First-principles data

## iron cobalt nickel boride FeCoNi2B4 [Pm], -1.5% [100] uniaxial strain
MACE-MPA-0 (machine-learned potential) results
energy relative to the unstrained cell: 2.010 meV/atom
uniaxial stress, positive in tension: -5.590 GPa

## C14H16N2O6 [P-1], under 8 GPa
HSE06+D3(BJ) results
theoretical smallest direct gap: 2.490 eV

## V2Pt2Se5Te3 [P3m1]
LDA results
magnetic moment: 0.21 μB/atom

## CBr2Te4 [Pna21]
rVV10 results
lowest optical phonon at the zone centre (negative if imaginary): 11.50 cm⁻¹

## chromium iron boride CrFeB4 [P6/mmm]
HSEsol results
remark: doubtful: it relaxed to a cell whose proportions differ from the given one's by over 8%
volume: 7.9 Å³/atom

## Cs2TlAlCl6 [Fm-3m]
PBEsol results
bulk modulus: 23 GPa

## EuSe2 (europium diselenide) [P4/nmm], lattice parameters set to LaSe2 values
PBEsol results
density of states within about 0.2 eV of the Fermi level: 1.770 states/eV per atom
spin polarisation near the Fermi level: 87.30 %
largest spin moment on one atom: 6.342 μB

## LaB4C4 [P-6m2], +2.4% biaxial strain in the (0001) plane, other dimensions held
LDA results
density of states within about 0.2 eV of the Fermi level: 0.440 states/eV per atom
energy relative to the unstrained cell: 24.13 meV/atom
mean in-plane stress, positive in tension: 12.34 GPa

## ordered Zr0.5Ti1.5CoNiGe2 [Pm], under 3 GPa
r2SCAN results
lattice constant a: 6.280 Å
lattice constant b: 3.750 Å
lattice constant c: 7.068 Å
density: 7.590 g/cm³
mean distance to the nearest neighbour: 2.437 Å
shortest distance from Ge to its first shell of neighbours: 2.327 Å

## Ag2SiO3 (silver metasilicate) [P212121], +1.6% [010] uniaxial strain
r²SCANh results
theoretical band gap: 1.82 eV

## ordered NaTa0.25Nb0.75N2 [P-4]
PBEsol results
median energy of the optical transitions: 4.925 eV

## TiPtAg2 [P21/m]
PBEsol results
density of states within about 0.2 eV of the Fermi level: 0.576 states/eV per atom